DFT results

Calculations on Sn4SeS3Te4 in Cm (+3.6% shear strain between [010] and [100]) with HSE06+D3(BJ) yield a theoretical E_gap of 0.00 eV.
With HSE06 hybrid DFT, we obtain for SrSiF6 in R-3 a theoretical E_gap of 9.52 eV.